r2SCAN run on Ag2Mg4Y [Cmmm] finished: ΔHf = -0.14 eV per atom
r2SCAN run on Ga2MgLa3 [P4/mmm] finished: ΔHf = -0.45 eV per atom
r2SCAN run on Mo3Fe2N [P4132] finished: ΔHf = -0.13 eV per atom
r2SCAN run on MnNi6Ga [P4/mmm] finished: ΔHf = -0.24 eV per atom
r2SCAN run on CuNi2Hf2 [Immm] finished: ΔHf = -0.37 eV per atom
r2SCAN run on SrCePt2As2 [P-3m1] finished: ΔHf = -1.30 eV per atom
r2SCAN+U+rVV10 run on MnC6O6N2H6S2F6 [P-1] finished: ΔHf = -0.99 eV per atom
r2SCAN run on Al2Au3Y [Cmmm] finished: ΔHf = -0.67 eV per atom
r2SCAN run on K2ZrGe2O6 [C2/m] finished: ΔHf = -2.35 eV per atom
r2SCAN+rVV10 run on C22H32F12N8P2Pd [P-1] finished: ΔHf = -0.61 eV per atom
r2SCAN+rVV10 run on SrH2Cl2 [C2/m] finished: ΔHf = -1.69 eV per atom
r2SCAN run on PtMgSr2 [Cmcm] finished: ΔHf = -0.52 eV per atom